Computed values

1. reaction Ir(EtCp)(chd)* → Ir(cyclo[CH2CHCHCHCHCH])(EtCp)* + H* on Ir(111) precovered with 7.4 O per nm², 1.61 nm² cell, chd: 1,3-cyclohexadiene: rev-vdW-DF2 C-H distance in the transition state (breaking bond) 1.48 Å, magnitude of the transition state's imaginary frequency (rigid slab) 630 cm-1, net Bader charge on the adsorbate in the transition state 0.72 e, zero-point correction to the forward barrier -0.13 eV
2. amorphous In2O3, In atom (neighbours O at 2.12, 2.15, 2.30, 2.31, 2.39 and 2.58 Å; H at 1.84 Å; nearest metal In at 3.14 Å; 1.84 Å from the defect) at interstitial H (charge -1; as H on metal; nearest metals In at 1.8 Å, In at 2.0 Å, In at 2.2 Å, In at 3.0 Å and In at 3.4 Å): LAK on r2SCAN geometries (remark: such values missed their lab check, which had only other elements; a learned potential made the glass; usually not the lowest form at this charge; includes a lasting rearrangement of the glass; the sign means little, as η is near 1) quadrupole coupling C_Q of ¹¹⁵In 221 MHz, field-gradient asymmetry η 0.97
3. the (10-14)[1-210] symmetric tilt grain boundary in hcp Zr: RPBE (remark: not checked against measurements; the work of separation may be too high; may not be converged; may depend on the cell's size; the boundary is a wide layer) work of separation 2.64 J/m²
4. rhodium aluminide (Pm3̄m, No. 221), Rh-rich by 0.2 at.%: PBEsol + transition-state theory with r2SCAN vibrations (remark: the same calculation in r2SCAN missed its lab check on diffusion in compounds; a lower path may exist) Arrhenius activation energy at 300 °C of the net-transport (not tracer) diffusivity of whole formula units 2.54 eV, log10 of the net-transport (not tracer) diffusivity of whole formula units in cm²/s at 100 °C -37.9, log10 of the net-transport (not tracer) diffusivity of whole formula units in cm²/s at 300 °C -25.7, log10 of the net-transport (not tracer) diffusivity of whole formula units in cm²/s at 400 °C -22.4
5. CrOCl₃ → CrOCl₂ + Cl (gas phase): ωB97M-V//ωB97X-D3(BJ) (remark: not checked against measurements; unsure, as CCSD(T) disagrees) bond dissociation energy at 0 K 1.99 eV
6. substrate-free HfO₂ film with a thickness of 8 cation layers, cut parallel to the (011) plane of the polar Pca21 crystal, c as the polar axis, biaxial strain of -1.5%, no adsorbates, positive and negative faces defined by the unrelaxed slab's polarization: r2SCAN+rVV10 (remark: not checked against measurements; the film left that phase as it relaxed, and what it became depends on the search) spacing between cation layers 1 and 2 (counted from the polarization's positive face) 1.176 Å, spacing between cation layers 2 and 3 (counted from the polarization's positive face) 2.492 Å, spacing between cation layers 3 and 4 (counted from the polarization's positive face) 1.311 Å, spacing between cation layers 4 and 5 (counted from the polarization's positive face) 2.402 Å, spacing between cation layers 5 and 6 (counted from the polarization's positive face) 1.311 Å, spacing between cation layers 6 and 7 (counted from the polarization's positive face) 2.492 Å
7. OH-terminated amorphous Al₂O₃ (7.2 OH nm⁻²), ethanol adsorbed, 1.11 nm² supercell: rev-vdW-DF2//r2SCAN+rVV10 (remark: not checked against measurements; one patch of a glass that a learned potential made; the slab has a lower form) molecular adsorption energy (negative if bound) -1.04 eV
8. silicon (100) surface in the 2×1 reconstruction with one hydrogen atom bonded to each dimer atom, C atom (in C5H9O2; bonded to 2 C and O) of reacted acetylacetone (enol) (turned into C5H9O2 (with H from the slab, on Si)), adsorbed at a surface density of 0.85 × 10¹⁴ per cm²: r2SCAN+rVV10 (remark: other products may be lower) shortest bond length C-C 1.34 Å, longest bond length C-C 1.49 Å, bond length C-O 1.36 Å, height above the adsorbate-free surface's top heavy atom 3.2 Å
9. previously adsorbate-free (110) face of InP loaded with 0.7 HCl per square nanometer, 1.47 nm² surface cell: r2SCAN+rVV10 number of broken back bonds in the cell 0.0
10. clean TiN(100), O atom (bonded to C, and to Ti of the surface) of intact adsorbed EtCOOH, adsorbed at a surface density of 0.86 × 10¹⁴ per cm²: r2SCAN on r2SCAN+rVV10 geometries (remark: at best metastable, as a reacted form is lower) Bader charge of O (ground state) -1.25 e, Bader charge of O (with the core hole, counting its charge) -0.77 e, adsorbate's gain of Bader electrons with the core hole (which overstates the charge transfer) 0.76
11. OH-terminated amorphous TiO₂ (4.1 OH nm⁻²), reaction Ru(tmm)(CO)3 → Ru(tmm)(CO)2* + CO (Ru(tmm)(CO)3 = tricarbonyl(trimethylenemethane)ruthenium) at a full inhibitor layer of acetic acid (bound by AcOH + OH* → C2H3O2* + H2O; 4.1 per nm²), 1.46 nm² supercell: optB88-vdW//r2SCAN+rVV10 (remark: not checked against measurements; an unconfirmed saddle; one patch of a glass that a learned potential made) transition-state energy (relative to the separated reactants) 0.90 eV, activation barrier (from the adsorbed state) 1.88 eV, shift of the transition-state energy by the inhibitor (inhibited less uninhibited surface, each at its best site) 0.18 eV
12. bare Ru(0001) surface, reaction Ru(tmm)(CO)3 → Ru(tmm)(CO)2* + CO* (Ru(tmm)(CO)3 = tricarbonyl(trimethylenemethane)ruthenium) at a full inhibitor layer of pivalic acid (bound by tBuCOOH → C5H9O2* + ½ H2; 3.8 per nm²), less one molecule per cell,, 1.57 nm² supercell: r2SCAN+rVV10 (remark: not checked against measurements; the inhibitors move aside, over an unknown barrier) reaction energy (from the separated reactants to the adsorbed products) -3.04 eV
13. second intermediate in the aqueous cleavage of the Si-O bond of Si(OSi(OH)3)2(OH)-OSi(OH)3 (a cluster model of SiO2) by acid hydrolysis with H3O⁺, 3 further explicit waters, etchant at 1 mol/L, associative path; at this point: adduct: ωB97M-V/SMD//B3LYP-D4 Si-O Wiberg bond order (bond to the leaving group) 0.34, intrinsic atomic orbital charge on the central Si 1.91 e, intrinsic atomic orbital charge on the leaving O -0.85 e
14. rhodium silicide (P2₁3, No. 198), silicon-on-rhodium-site plus rhodium monovacancy pair: GGA-PBEsol (remark: not checked against measurements) binding energy (positive if they attract) (Rh vacancy and Si on Rh's site) -0.05 eV
15. beta-Si₃N₄ (0001) with 6.0 OH and 6.0 NH groups per nm², reaction EtOH → OEt* + H* (by O-H scission, opening one of the surface's Si-N bonds; EtOH = ethanol), 1.50 nm² supercell: r2SCAN+rVV10 (remark: the slab has a lower form) H-N distance at the transition state (a bond that the reaction forms) 1.42 Å, O-Si distance at the transition state (a bond that the reaction forms) 1.85 Å, O-H distance at the transition state (a bond that the reaction breaks) 1.11 Å, N-Si distance at the transition state (a bond that the reaction breaks) 2.02 Å, lower bound on the transition state's imaginary frequency 837 cm-1
16. metal-ferroelectric-metal stack of (111)-oriented Pca2_1 Hf₀.₅Zr₀.₅O₂ and Si-terminated CoSi₂(111) at zero bias, 6 cation planes thick, ordered alloy, fluorite-type CoSi2 strained to fit the film, abrupt single-domain model, polarization counted from cubic fluorite, planes counted from the interface that the polarization points away from: r2SCAN+rVV10 (remark: not checked against measurements) density of states at the Fermi level in cation plane 1 0.027 per eV per cation, density of states at the Fermi level in cation plane 2 0.0013 per eV per cation, density of states at the Fermi level in cation plane 3 8.5e-05 per eV per cation, density of states at the Fermi level in cation plane 4 0.00028 per eV per cation, density of states at the Fermi level in cation plane 5 0.0080 per eV per cation, density of states at the Fermi level in cation plane 6 0.11 per eV per cation
17. dissociative electron capture by gaseous TiOCl to give TiO⁻ and atomic chlorine: r2SCAN-D4//ωB97X-D3(BJ) (remark: not checked against measurements) thermochemical threshold energy at 0 K 3.62 eV
18. cubic gallium(III) phosphide: GGA-PBEsol distance from P to Ga (the 4 nearest Ga) 2.37 Å, stretching force constant between P and Ga (the 4 nearest Ga) 6.5 eV/Å²
19. interstitial H in a stack of amorphous HfO2 between TiN(001) electrodes with 5.2 more O per nm², 9.9 Å from the electrode's outer plane at interface 1, in the amorphous HfO2, 8.6×10¹³ per cm²: r²SCAN (remark: one site in one model; includes a wider rearrangement of the stack; only one void was searched; not checked against measurements) formation energy at the electrode's Fermi level (against H2 molecules) -0.50 eV
20. gas-phase dissociative electron attachment e⁻ + SiH3(NEt2) → SiH3 + NEt2⁻: CCSD(T)//ωB97X-D3(BJ) (remark: not checked against measurements) thermochemical threshold energy at 0 K 3.05 eV
21. gas-phase dissociative ionization e⁻ + Hf(SiMe3)(OMe)3 → Hf(OMe)3⁺ + SiMe3 + 2 e⁻: r2SCAN-D4//ωB97X-D3(BJ) (remark: not checked against measurements) thermochemical threshold energy at 0 K 8.57 eV
22. SiF adlayer on the Pt(111) surface, surface cell area 1.29 nm²: RPBE//rev-vdW-DF2 mean formation energy per adsorbate (0.8 per nm², against HF(g), SiH4(g) and H2(g)) -2.96 eV, mean formation energy per adsorbate (2.3 per nm², against HF(g), SiH4(g) and H2(g)) -2.89 eV, mean formation energy per adsorbate (4.7 per nm², against HF(g), SiH4(g) and H2(g)) -2.77 eV
23. α-cristobalite SiO₂(101) surface with 4.9 single silanol groups per nm², O atom (in Cl3H2HfO2Y; bonded to 2 H and Y) of the adsorbed product of the step Y-O-H* + HfCl4 → Y-O-HfCl3* + HCl (earlier: YCp3 binds at O-H and loses Cp as CpH, then H2O replaces the grafted group's Cp with OH, releasing CpH (twice)), adsorbed at a surface density of 0.61 × 10¹⁴ per cm²: PBEsol ΔSCF on r2SCAN+rVV10 geometries (remark: its lab check passed, but had no case like this; one OH had gained or lost an atom beforehand, which the equation doesn't show; the product may have lower forms) core-level O 1s binding energy (from the vacuum level of the adsorbate-free surface, calibrated to one measured line) 539.75 eV, core-level O 1s binding-energy shift (relative to the substrate's own line) 1.81 eV
24. Ti_Si at the Σ11 (113)[11̄0] symmetric tilt grain boundary in CaF2-type CoSi₂, solute concentration at the boundary of 1 atom/0.94 nm²: RPBE (remark: not checked against measurements) segregation energy from a substitutional site in bulk CoSi2 (negative if bound) (most stable site) -0.51 eV
25. amorphous phase of In-Ga-Zn-O with 2:2:1 cation stoichiometry, O atom (bonded to 1 In and 2 Ga; 3.58 Å from the defect) at interstitial H (charge -1; as a hydroxyl; nearest metals Zn at 2.5 Å, Ga at 2.5 Å, In at 2.7 Å, Ga at 2.8 Å and Ga at 2.8 Å): r²SCAN (remark: such values missed their lab check; a learned potential made the glass; metals trap two of the electrons, and in HSE06 such forms are almost never as stable as charge +1) quadrupole coupling C_Q of ¹⁷O 4.74 MHz, field-gradient asymmetry η 0.37
26. Ti-for-Al substitution at the Σ3 (112)[11̄0] STGB of L1_2 Al₃Sc, solute concentration at the boundary of 1 atom/1.64 nm²: GGA-PBEsol (remark: not checked against measurements; the cut leaves faces that lie above the crystal's plain ones) Rice-Wang change in the work of separation per solute atom (negative if embrittling) (solute left where the cleavage finds it) 1.13 eV
27. the reaction Mo(PhMe)2* → Mo(cyclo[C(CH2)CHCHCHCHCH])(PhMe)* + H* on Mo(110): optB88-vdW//rev-vdW-DF2 (remark: this method puts whole depositions too far uphill) reaction energy (each species adsorbed separately) -3.22 eV
28. gaseous tetrakis(ethylmethylamido)hafnium (Hf(NEtMe)4), C atom (bonded to 3 H and C; one of 4 alike), one molecule in free space: r2SCAN on r2SCAN+rVV10 geometries Bader charge of C (ground state) 0.07 e, Bader charge of C (with the core hole, counting its charge) -1.09 e, range of the initial-state C 1s shifts over the like atoms (highest less lowest) 0.05 eV
29. ZrO₂:Ge (Pca2₁, Ge on 9.38% of cation sites), zero stress, single Zr₂₉Ge₃O₆₄ SQS cell, homogeneous polarization switching with polar and spacer layers interchanged: r2SCAN+rVV10 (remark: not checked against measurements; the polar phase is strongly distorted) energy of the reversed state relative to the start, with the dopants left in place -1.0 meV per formula unit, spontaneous polarization (half the charge switched along c) 36.4 μC/cm²
30. bond-cleaving attack of water, assisted by H₃PO₄, on the Si–O bond of the SiON cluster model Si(NH₂)₂(OH)-OSiH₃ in the aqueous phase, 3 additional explicit water molecules, 1 M etchant, associative mechanism: ωB97M-V/SMD//B3LYP-D4 (remark: this method missed its lab check; probably overstates the barrier, as another protonated group would leave first) gas-phase electronic part of the Gibbs energy barrier at 25 °C 45.3 kJ/mol, continuum solvation part of the Gibbs energy barrier at 25 °C 0.4 kJ/mol, zero-point part of the Gibbs energy barrier at 25 °C 2.3 kJ/mol, thermal enthalpy part of the Gibbs energy barrier at 25 °C -3.5 kJ/mol, entropic (-TΔS) part of the Gibbs energy barrier at 25 °C 6.7 kJ/mol
31. gallium(III) nitride (P6₃mc, No. 186), copper interstitial at the I1 intrinsic stacking fault on the (0001) plane, in the q = +1 charge state: HSE06 on r2SCAN geometries (remark: not checked against measurements) segregation energy (on the lowest site in the fault, negative if bound, from the side of the polar fault on which the guest's energy is lower) -0.104 eV
32. wz-AlN with a cation-site Ga concentration of 66.7%, fully relaxed, single Ga₃₂Al₁₆N₄₈ SQS, single domain: r2SCAN+rVV10 (remark: not checked against measurements) piezoelectric constant e33 0.97 C/m², piezoelectric constant e31 -0.49 C/m², piezoelectric constant e15 -0.33 C/m², piezoelectric constant e31,f of a clamped film -0.73 C/m²